Computed values

Within r²SCAN+rVV10, a free-standing (011) film of 8 cation layers cut from polar orthorhombic (Pmn21) HfO2 (indexed on a 3.4 × 5.1 × 3.8 Å cell, bare, faces named by its polarization as cut) (remark: not checked against measurements) is found to have an energy of the crystal that it was cut from relative to the bulk monoclinic (P21/c) phase of 109.9 meV per cation.